Simulation summary

crystal & space group & case & theory & result \\
\hline
AcScWO$_6$ (actinium scandium tungsten oxide) & P312, #149 & - & r2SCAN+D3(BJ) & E$_{form}$ -3.27 eV/atom \\
wurtzite InN & P63mc & +5.4% shear strain between [1-100] and [11-20] & GFN1-xTB (tight binding) & energy relative to the unstrained structure 4.876 meV/atom; shear stress τ 1.664 GPa \\
GaPSSe$_3$ & P1, #1 & lattice fixed to that of GaAsSSe$_3$ & PBEsol & avg. NN distance r$_{NN}$ 2.191 Å; average of the 4 shortest interatomic distances from the P site 2.190 Å \\
Y$_4$AsBiSb$_2$ & Cmmm, #65 & -2.4% (001) biaxial strain & r2SCAN & near-Fermi-level density of states (DOS, window half-width ≈ 0.2 eV) 0.119 states/eV per atom; energy relative to the unstrained structure 14.66 meV/atom; average in-plane stress (tensile positive) -3.465 GPa \\